DFT results

Crystal	Symmetry	Case	Theory	Remark	Result
MgCd2Zn2Te5	R3m	-	PBE+D3(BJ)	-	electron effective mass m* 0.07 mₑ
TiTaO₄	Cmmm	(100) in-plane biaxial strain of -1%	DFT (LDA)	-	electronic density of states near the Fermi level (within about 0.2 eV) 0.588 states/eV per atom; largest atomic spin magnetic moment 0.000 Bohr magnetons
Sn8Ge7C	F-43m	-	PET-OMat-S (machine-learned potential)	-	atomic volume 28.1 A^3/atom
ZrNbTi2O8	C222	-	revPBE	doubtful	electronic density of states near the Fermi level (within about 0.4 eV) 0.353 states/eV per atom; spin polarisation of the electronic states near the Fermi level 34.76 %
CdSnSTe	P4/mmm	4 GPa	DFT (r2SCAN)	-	electronic density of states near the Fermi level (within about 0.2 eV) 0.152 states/eV per atom; average Fermi velocity 7.592 10⁵ m/s
Bi4PO4I	C2/m	-	DFT (LDA)	-	theoretical smallest direct gap 0.314 eV
HfSe₂	P2₁/c	(100) in-plane biaxial strain of +2%	DFT (r2SCAN)	-	atomic volume 24.0 A^3/atom
purple plague (AuAl2)	Fm-3m	+1% uniaxial strain along [111], other dimensions held	DFT (PBEsol)	-	electronic density of states near the Fermi level (within about 0.2 eV) 0.306 states/eV per atom; average Fermi velocity 10.86 10⁵ m/s; strain energy 1.072 meV atom⁻¹; uniaxial stress σ (positive in tension) 1.869 GPa
AuGa₄	Ccce	-	DFT (PBE)	-	electronic density of states near the Fermi level (within about 0.4 eV) 0.372 states/eV per atom
InGaAs₂	Cm	44% unlike-species pairs, Cm ordering	PET-MAD-S 1.6+D3(BJ) (machine-learned potential)	-	ΔE relative to the Cm ordered structure (61% unlike pairs) 9.770 meV atom⁻¹
SnZrO3	R3m	+1% biaxial strain in the (0001) plane, other dimensions held	DFT (PBEsol)	-	strain energy 2.736 meV atom⁻¹; ⟨σ_∥⟩ (tension positive) 3.360 GPa
HfZr₂CN₂	C2	50% unlike-species pairs, C2 ordering	DFT (LDA)	-	electronic density of states near the Fermi level (within about 0.4 eV) 0.270 states/eV per atom